DFT results

With GGA-PBEsol, we obtain for tetragonal Na4TeO5 (space group I4) (+1% (110) biaxial strain) an E_strain of 0.765 meV/atom and an average in-plane normal stress (+ tensile, − compressive) of 0.921 GPa.
With GGA-PBEsol, we obtain for orthorhombic Al4ScN5 (space group Immm) (-3.6% (001) biaxial strain) (remark: doubtful: two programs disagree under PBEsol) an E_strain of 46.91 meV/atom.
With SevenNet-l3i5 (machine-learned potential), we obtain for tetragonal Sn2Mn (space group I4/mcm) (+0.8% [001] uniaxial strain) an E_strain of 0.429 meV/atom and a uniaxial tensile stress (negative in compression) of 0.832 GPa.
With GGA-PBEsol, we obtain for orthorhombic Cu5Co9 (space group Amm2) (+2.4% (001) biaxial strain) (remark: doubtful) an E_strain of 13.29 meV/atom.
Calculations on tetragonal Nb4P5 (space group I4/m) (+0.5% (001) biaxial strain) with PET-OMat-S (machine-learned potential) yield an E_strain of 0.704 meV/atom and an average in-plane normal stress (+ tensile, − compressive) of 1.263 GPa.
Calculations on tetragonal AlLu4Mg3 (space group P4/mmm) (+1.2% (001) biaxial strain) with PET-OMat-S (machine-learned potential) yield an E_strain of 0.965 meV/atom and an average in-plane normal stress (+ tensile, − compressive) of 0.551 GPa.
With DFT-LDA, we obtain for trigonal Al6N2P3As (space group P3m1) (+1% (0001) biaxial strain) an E_strain of 1.989 meV/atom and an average in-plane normal stress (+ tensile, − compressive) of 1.908 GPa.
With PET-OMat-S (machine-learned potential), we obtain for rhombohedral GaIn6As6Sb (space group R3m) (under biaxial strain of +3.6% in the (0001) plane, other dimensions fixed) an E_strain of 24.64 meV/atom and an average in-plane normal stress (+ tensile, − compressive) of 3.376 GPa.
With PET-MAD-S 1.6 (machine-learned potential), we obtain for tetragonal Pd4MgSr2Sb3 (space group P-4m2) (+2.4% (100) biaxial strain) an E_strain of 10.52 meV/atom and an average in-plane normal stress (+ tensile, − compressive) of 2.967 GPa.
Calculations on tetragonal In4Sc5Ge (space group P4/mmm) (+3% (110) biaxial strain) with PET-OMat-S (machine-learned potential) yield an E_strain of 11.53 meV/atom and an average in-plane normal stress (+ tensile, − compressive) of 2.660 GPa.
With MACE-MPA-0 (machine-learned potential), we obtain for monoclinic AlCuPt2 (space group P2/m) (-2% [001] uniaxial strain) an E_strain of 2.599 meV/atom and a uniaxial tensile stress (negative in compression) of -2.777 GPa.
With rigid-ion Morse (force field), we obtain for Zn2TiO4 (space group P4322) (-1.5% biaxial strain in the (001) plane) an E_strain of 3.402 meV/atom and an average in-plane normal stress (+ tensile, − compressive) of -3.442 GPa.
Calculations on tetragonal Ni3Ti5 (space group P4/mmm) (+2.4% (001) biaxial strain) with MEAM (force field) yield an E_strain of 6.784 meV/atom and an average in-plane normal stress (+ tensile, − compressive) of 3.150 GPa.
With r²SCAN, we obtain for monoclinic Pb2Ca2KRb3 (space group Pm) (under biaxial strain of +1.5% in the (100) plane, other dimensions fixed) an E_strain of 1.374 meV/atom and an average in-plane normal stress (+ tensile, − compressive) of 0.300 GPa.
Calculations on rhombohedral Al7Ta6 (space group R-3m) (-3% [11-20] uniaxial strain) with EAM (force field) yield an E_strain of 4.971 meV/atom and a uniaxial tensile stress (negative in compression) of -3.079 GPa.
With PET-OMAD-S (machine-learned potential), we obtain for monoclinic CdAlAg10 (space group C2/m) (-1.5% (010) biaxial strain) an E_strain of 3.934 meV/atom and an average in-plane normal stress (+ tensile, − compressive) of -2.529 GPa.